Task: estimate the PBE result for Ti2Nb2Co5Ni [P4/mmm] (+1.5% uniaxial strain along [110]).
Answer: average transverse strain -0.474 %

Q: What does PBE give for Sr2NbTiO6 [P4/mmm] (-1% uniaxial strain along [001])?
A: The average transverse strain is 0.212 %.

Q: What does PBE give for hollandite-type KRu4O8 (+1% uniaxial deformation along [001])?
A: The average transverse strain is -0.342 %.

Q: What does PBE give for tetragonal ordered SnS0.2Te0.8 [I4/mmm, No. 139] (-0.75% uniaxial deformation along [001])?
A: The average transverse strain is 0.048 %.

Q: What does PBE give for trigonal Ga2NAs [P3m1, No. 156] (+2% uniaxial deformation along [11-20])?
A: The average transverse strain is -0.527 %.

Q: What does PBE give for trigonal ordered Mg0.5Zn0.5O [P3m1, No. 156] (-2.4% uniaxial deformation along [11-20])?
A: The average transverse strain is 0.820 %.

Task: estimate the LDA result for trigonal BaMg2Bi2 [P-3m1, No. 164] (+2.4% uniaxial deformation along [0001]).
Answer: average transverse strain -0.555 %

Q: What does PBE give for Mg2ZnO3 [P-6m2] (+1.2% uniaxial strain along [1-100])?
A: The average transverse strain is -0.450 %.

Q: What does PBE give for tetragonal Be12Pt [I4/mmm, No. 139] (+2.25% uniaxial deformation along [001])?
A: The average transverse strain is -0.212 %.

Task: estimate the PBEsol result for hexagonal Zn4Ga2O7 [P63/mmc, No. 194] (+0.75% uniaxial deformation along [11-20]).
Answer: average transverse strain -0.285 %

Task: estimate the PBEsol result for rhombohedral aluminum carbide (+2% uniaxial deformation along [0001]).
Answer: average transverse strain -0.230 %

Task: estimate the PBEsol result for rhombohedral ordered GaP0.6As0.4 [R3m, No. 160] (-0.5% uniaxial deformation along [0001]).
Answer: average transverse strain 0.093 %